DFT results

low-density amorphous InGaZnO4 (5.53 g/cm³), Zn atom (bonded to 4 O at 1.93 to 2.10 Å), defect-free quenched configuration #3
functional: HSE06 on r2SCAN geometries
remark: such values missed their lab check; a learned potential made the glass
QCC C_Q for Zn-67: 21.6 MHz

Al atom dissolved interstitially in amorphous ZrO2, charge state +3, ground-state site in each structural model, averaged over models
functional: r²SCAN
remark: this method missed its lab check; a learned potential made the glass
d_min(Al–X), X = any neighbouring atom: 1.79 Å

otherwise H-covered 4H-SiC(000-1), reaction SiHCl3(g) → SiCl3* + H* (dissociative adsorption) at two neighbouring top atoms (bare C and bare C), 0.98 nm² surface cell
functional: transition-state theory on rev-vdW-DF2//r2SCAN+rVV10
remark: r2SCAN+rVV10 missed its lab check on barriers; a barrierless path may exist; a spin crossing wasn't calculated; its electronic state is in doubt
log10 of the gas-surface reaction rate in s⁻¹ per free site at a reactant gas pressure of 1 Torr and 1100 °C: 3.7
log10 of the gas-surface reaction rate in s⁻¹ per free site at a reactant gas pressure of 1 Torr and 1350 °C: 3.6
log10 of the gas-surface reaction rate in s⁻¹ per free site at a reactant gas pressure of 1 Torr and 1600 °C: 3.6

aqueous conversion of [Ru(C6H6O7)(H2O)4]⁺ (octahedral, doublet, ligand bound by 1 alcohol O and 1 carboxyl O, protonated at carboxyl O ×2) to [Ru(C6H6O7)(H2O)3]⁺ (octahedral, doublet, ligand bound by 1 alcohol O and 2 carboxyl O, protonated at carboxyl O ×2), balanced by liquid water; ligand, in any protonation state: citrate
functional: LC-ωPBE-D3(BJ)/SMD//B3LYP-D4 with no outer waters
remark: not checked against measurements
standard Gibbs energy change at 25 °C: -15.1 kJ/mol